First-principles data

Compound  Symmetry  System  Functional  Result
TiSn2PtSe8  #156  neutral Se vacancy defect (VSe) (site 7 of 8), supercell of 36 atoms  r²SCAN+rVV10  average outward breathing displacement of the defect's nearest neighbours 0.033 Å; displacement d_max of the most displaced host atom 0.595 Å
K5PdO2Br  P4/mmm  -  PBE0-1/3  theoretical maximum gap around the Fermi energy 2.964 eV; theoretical gap between the highest occupied and lowest unoccupied levels 2.964 eV
Ba3In2Bi4  #12  -  optPBE-vdW  density of electronic states g(E) within roughly 0.2 eV on either side of the Fermi level 0.207 states/eV per atom
AgCuZn2  #119  -  HSE06  theoretical Eg 0.00 eV